Simulation summary

[HSE06] ZrPdIn2 (P4/mmm), neutral Zr-on-Pd antisite, 32-atom cell: average DOS within approximately ±0.4 eV of the Fermi level = 0.383 states/eV per atom
[r2SCAN] SrCu3O4 (Pm-3n), F_{i}^×, 32-atom cell: average DOS within approximately ±0.4 eV of the Fermi level = 0.415 states/eV per atom